Computed values

amorphous InGaZnO4 (cooled at 3 K/ps), O atom (bonded to 1 Ga and 2 Zn at 1.85 to 2.07 Å), defect-free, quenched sample 5 by r2SCAN with semicore states (remark: such values missed their lab check; a learned potential made the glass) => quadrupole coupling C_Q of ¹⁷O 4.72 MHz